Crystal & Symmetry & System & Method & Remark & Energy of formation [eV] \\
\hline
ordered Sc$_{0.875}$Ga$_{0.125}$N & C2/m & neutral Sc vacancy defect (VSc) (site 2 of 4), 32-atom supercell, referenced to the pure elements & r²SCAN & - & 10.13 \\
Co$_5$Ni$_3$Cu$_2$ & Pm & neutral antisite Ni on the Cu sublattice (NiCu) (next to 8 Co, 2 Cu and 2 Ni), 40-atom supercell, referenced to the pure elements & r²SCAN & - & -0.40 \\
Mg3Y3RhCuZn & P3 & neutral Y vacancy, 27-atom cell, from the pure elements & MACE-MPA-0 (machine-learned potential) & - & 2.59 \\
MgScPdNi & F-43m & neutral antisite Pd on the Ni sublattice (PdNi), 32-atom supercell, referenced to the pure elements & AM05 & doubtful: it includes the strain energy of another functional's geometry & -1.12 \\
ordered Cd$_{0.25}$Zn$_{0.75}$O & P2$_1$ & neutral O vacancy defect (VO) (site 3 of 4), 32-atom supercell, referenced to the pure elements & HSE06 & doubtful: it includes the strain energy of another functional's geometry & 2.80 \\
Ta$_2$PtAl$_3$ & R-3m & neutral antisite Pt on the Ta sublattice (PtTa), 24-atom supercell, referenced to the pure elements & AM05 & doubtful: it includes the strain energy of another functional's geometry & 0.63 \\
Sr$_8$PtBi$_5$ & I-4 & neutral N at an interstitial site (N$_\text{i}$), 28-atom supercell, referenced to the pure elements & HSE06 & doubtful: it includes the strain energy of another functional's geometry & 0.14 \\
CoAl$_3$ & P-1 & neutral antisite Co on the Al sublattice (CoAl) (site 1 of 7), Co-rich limit, 32-atom supercell & r²SCAN & - & 0.47 \\
ZrPtSe$_2$Te$_2$ & P-3m1 & neutral antisite Se on the Te sublattice (SeTe), 24-atom supercell, referenced to the pure elements & HSE06 & doubtful: it includes the strain energy of another functional's geometry & -0.04 \\
Ca$_3$Pt$_2$Ni$_7$ & R-3m & neutral antisite Ni on the Pt sublattice (NiPt), 36-atom supercell, referenced to the pure elements & PBEsol & - & 0.62 \\
MgZn$_5$SSe$_5$ & Pm & neutral Se vacancy defect (VSe) (site 3 of 5), 24-atom supercell, referenced to the pure elements & r2SCAN+D3(BJ)+SOC & doubtful: it includes the strain energy of another functional's geometry & 4.39 \\
In6P2AsSb3 & Pmm2 & neutral In interstitial, 24-atom cell, from the pure elements & MACE-MPA-0 (machine-learned potential) & - & 1.29 \\
GaAl3P2As2 & P3m1 & neutral Al-on-P antisite (next to 4 Al), 32-atom cell, from the pure elements & HSE06 & doubtful: it includes the strain energy of another functional's geometry & 4.53 \\
TaNbN2 & P-3m1 & neutral N vacancy, 36-atom cell, from the pure elements & r²SCAN & - & 3.93 \\
Pb$_7$S$_5$Se$_2$ & R-3m & neutral Pb vacancy defect (VPb) (site 3 of 4), 42-atom supercell, referenced to the pure elements & rSCAN & doubtful: it includes the strain energy of another functional's geometry & 2.52 \\
Hf$_4$C$_3$S & R-3m & neutral H at an interstitial site (H$_\text{i}$), 32-atom supercell, referenced to the pure elements & rev-vdW-DF2 & doubtful: it includes the strain energy of another functional's geometry & 1.16 \\
Mg$_4$SnSiO$_8$ & P3m1 & neutral Li at an interstitial site (Li$_\text{i}$), 42-atom supercell, referenced to the pure elements & HSE06 & doubtful: it includes the strain energy of another functional's geometry & -0.17 \\
Mg9LaRh3 & P-1 & neutral Rh vacancy (next to 10 Mg), 26-atom cell, from the pure elements & PBEsol & - & 1.84 \\
GaAl3N4 & I-42m & neutral Al vacancy (site 1 of 2), 40-atom cell, from the pure elements & r2SCAN+D3(BJ)-ATM & - & 9.59 \\
LaAgGeTe3 & P21/m & neutral Ge-on-Te antisite (next to 1 Ag, 2 Ge and 3 La), 24-atom cell, from the pure elements & WC & doubtful: it includes the strain energy of another functional's geometry & 2.40 \\
HfFeRhIn & F-43m & neutral Rh vacancy, 32-atom cell, from the pure elements & r²SCAN & doubtful: the run may have ended in a false, metastable or unconverged electronic or spin state & 1.97 \\
Ga$_8$Te$_3$Se$_4$S & Pm & neutral antisite S on the Te sublattice (STe) (site 2 of 3), 32-atom supercell, referenced to the pure elements & LDA & doubtful: it includes the strain energy of another functional's geometry & -0.72 \\
WMoSe$_2$Te$_2$ & - & neutral antisite W on the Mo sublattice (WMo) in a sheet, 36-atom supercell, referenced to the pure elements & PET-MAD-S 1.6 (machine-learned potential) & - & 0.56 \\
Sr$_2$MnFeO$_6$ & P4/mmm & neutral Sr vacancy defect (VSr), 40-atom supercell, referenced to the pure elements & HSE06 & doubtful: it includes the strain energy of another functional's geometry & 10.02 \\
YNbN$_2$ & Pnma & neutral N vacancy defect (VN) (next to 2 Nb), 32-atom supercell, referenced to the pure elements & r²SCAN & - & 3.36 \\
Fe$_6$Al$_2$B & P-62m & neutral N at an interstitial site (N$_\text{i}$), 27-atom supercell, referenced to the pure elements & HSE06 & doubtful: it includes the strain energy of another functional's geometry & 1.28 \\
La$_6$Bi$_3$SbTe$_2$ & C2/m & neutral Te vacancy defect (VTe), 36-atom supercell, referenced to the pure elements & PET-OMAD-S (machine-learned potential) & - & 3.14 \\
In$_4$Ga$_3$Sb$_7$ & Imm2 & neutral Ga vacancy defect (VGa) (site 3 of 3), 28-atom supercell, referenced to the pure elements & PBEsol & - & 2.09 \\
V$_4$Cr & R-3m & neutral Cr vacancy defect (Va$_\text{Cr}$), V-rich limit, 35-atom supercell & r²SCAN & - & 2.71 \\
Ti$_4$ZnN$_2$ & Cmcm & neutral Zn vacancy defect (VZn), 42-atom supercell, referenced to the pure elements & SevenNet-l3i5 (machine-learned potential) & - & 0.92 \\
Au$_3$Cu$_7$Ga$_4$ & P-1 & neutral antisite Au on the Ga sublattice (AuGa) (next to 4 Au and 6 Cu), 28-atom supercell, referenced to the pure elements & r2SCAN+SOC & doubtful: it includes the strain energy of another functional's geometry & 0.11 \\
Ba$_3$In$_2$O$_5$Cl$_2$ & I4/mmm & neutral Cl vacancy defect (VCl), 24-atom supercell, referenced to the pure elements & HSE06 & doubtful: it includes the strain energy of another functional's geometry & 4.14 \\